Computed values

compound & system & method & remark & log10 of the rate constant of molecular desorption in s⁻¹ (150 °C) \\
\hline
a-HfO$_{2}$ slab with 6.7 surface OH per nm² & tetrakis(dimethylamido)hafnium adsorbed on a full inhibitor layer of pinacolborane (bound by HBpin + H* → BC6H12O2* + H2; 3.3 per nm²), 1.19 nm² cell & transition-state theory on HSE06-D3(BJ)//r2SCAN+rVV10 & not checked against measurements; one patch of a glass that a learned potential made; with estimated vibrations & 12.3 \\
bare TiN(100) surface & bis(ethylcyclopentadienyl)ruthenium adsorbed on a full inhibitor layer of butylsilane (bound by SiH3(nBu) → SiC4H11* + ½ H2; 5.6 per nm²), less one molecule per cell,, 1.78 nm² cell & transition-state theory on r2SCAN+rVV10 & not checked against measurements; with estimated vibrations & 12.1 \\